Computed values

When W$_2$IrPtNi$_2$ (space group P4mm) is calculated with DFT-PBEsol, the softest optical mode frequency at q = 0 (negative if unstable) is 74.36 cm⁻¹.
When HfNb$_2$WC$_3$ (space group R3m) is calculated with PET-OMat-S (machine-learned potential), the softest optical mode frequency at q = 0 (negative if unstable) is 74.70 cm⁻¹.